dissociation of adsorbed MoOCl₄ into adsorbed MoOCl₃ and Cl on CH₃-precovered Mo(110) (7.1 CH₃ per nm²), surface cell area 1.12 nm² | optB88-vdW//rev-vdW-DF2 (remark: the same calculation in rev-vdW-DF2 missed its lab check on clean surfaces' barriers; the barrier may be too high, as the path starts above the reactants' lowest state; the layer rearranges into a higher form than its reference, and a lower one may exist; the clean surface's value is doubtful) | ΔΔE_TS (covered − clean, each vs. gas phase): 3.88 eV
surface reaction HCOOH(ads) → COOH(ads) + H(ads) on Ru(0001) precovered with 1.9 ethylcyclopentadienyl groups per nm², surface cell area 1.59 nm² | RPBE//rev-vdW-DF2 (remark: the clean surface's cell may differ in width) | ΔΔE_TS (covered − clean, each vs. gas phase): 0.56 eV